## gaseous ScEt2(OH)⁺, doublet, cation of: diethyl(hydroxo)scandium
ωB97X-D3(BJ) results
Hirshfeld charge on the Sc atom: 0.74 e
least positive Hirshfeld charge on one ethyl ligand: 0.03 e
most positive Hirshfeld charge on one ethyl ligand: 0.43 e
Hirshfeld charge on the hydroxo ligand: -0.19 e
Hirshfeld spin population on the Sc atom: 0.12
lowest Hirshfeld spin population on one ethyl ligand: 0.01